[r²SCAN] (230) monoclinic Mg2AlTaN4 surface (Pc) (remark: may be polar): specific surface energy = 1.73 J/m²
[r²SCAN] Mg2SnO4 (Cmmm), (110) surface: specific surface energy = 0.76 J/m²
[r²SCAN] (001) tetragonal Hf3CuSi3As3 surface (P4/nmm): specific surface energy = 0.83 J/m²
[r²SCAN] (11-1) monoclinic ZnSb2 surface (C2/c): specific surface energy = 0.39 J/m²
[r²SCAN] (10-14) rhombohedral CaNd3Te4 surface (R-3m): specific surface energy = 0.52 J/m²
[r²SCAN] (100) tetragonal BaLa2Se4 surface (I-42d) (remark: perhaps lowered by a distortion): specific surface energy = 0.63 J/m²
[r²SCAN] (100) tetragonal LaLuTi2O5S2 surface (I4mm): specific surface energy = 1.00 J/m²
[r²SCAN] (122) orthorhombic Nd2Zn6PbGe2 surface (Amm2): specific surface energy = 0.92 J/m²
[r²SCAN] AgAuInGaTe3Se (P1), (100) surface: specific surface energy = 0.22 J/m²
[r²SCAN] cubic uranium trisilicide (USi3) (Pm-3m), (110) slab: specific surface energy = 1.50 J/m²
[r2SCAN+rVV10] (101) tetragonal Na4CaBi2 surface (I-42d) (remark: perhaps lowered by a distortion): specific surface energy = 0.35 J/m²
[r²SCAN] (10-12) trigonal Sc3HfTe4 surface (P-3m1): specific surface energy = 0.56 J/m²
[r2SCAN+rVV10] (111) monoclinic NbSeBr3 surface (P2/c): specific surface energy = 0.20 J/m²
[r²SCAN] (210) cubic DyMgPdAg surface (F-43m): specific surface energy = 1.16 J/m²
[r2SCAN+rVV10] (110) cubic MgCd3Te4 surface (P-43m): specific surface energy = 0.40 J/m²
[r²SCAN] (101) β-cristobalite-type germanium dioxide surface (I-42d): specific surface energy = 0.68 J/m²
[GGA-PBEsol] PbSc3Te6 (C2/m), (001) surface: specific surface energy = 0.20 J/m²
[r²SCAN] (111) tetragonal Co2NiPt surface (P42/mmc): specific surface energy = 2.26 J/m²
[r2SCAN+rVV10] biphenyl (C12H10), (010) slab: specific surface energy = 0.14 J/m²
[r2SCAN+rVV10] (103) orthorhombic Tl2SnTeS2 surface (Pnma): specific surface energy = 0.26 J/m²
[r2SCAN+rVV10] (210) cubic Cs2RuOs(CN)6 surface (Fm-3m) (remark: may be polar): specific surface energy = 0.97 J/m²
[r²SCAN] BaGe3 (P63/mmc), (0001) surface: specific surface energy = 0.37 J/m²
[r²SCAN] (041) orthorhombic CsYZnTe3 surface (Cmcm): specific surface energy = 0.30 J/m²
[r²SCAN] MgAl3As3Te (Pmn21), (120) surface: specific surface energy = 0.52 J/m²
[r2SCAN+rVV10] hexagonal zinc telluride (ZnTe) (P6422), (10-13) slab: specific surface energy = 0.47 J/m²; vs lab value: ZnTe (F-43m): surface energy = 0.56 J/m² ((110) face, fracture energy, fracture experiments)
[r²SCAN] (0001) trigonal CsLu4Ga3Sn2O15 surface (P3) (remark: may be polar): specific surface energy = 0.49 J/m²
[r2SCAN+rVV10] (101) orthorhombic BiAsSe3 surface (Pnma) (remark: perhaps lowered by a distortion): specific surface energy = 0.24 J/m²
[r2SCAN+rVV10] (21-34) rhombohedral PbGeTe2 surface (R3m): specific surface energy = 0.41 J/m²
[r²SCAN] (01-15) rhombohedral Ti2CoRu2IrAl2 surface (R3m), spin-restricted (remark: may be polar): specific surface energy = 3.04 J/m²
[r2SCAN+rVV10] (11-20) trigonal Mg2GaSbTe2 surface (P3m1): specific surface energy = 0.52 J/m²
[r²SCAN] cubic copper tantalum telluride (Cu3TaTe4) (P-43m), (110) slab: specific surface energy = 0.53 J/m²
[r²SCAN] (10-17) rhombohedral W3N2 surface (R-3m): specific surface energy = 2.84 J/m²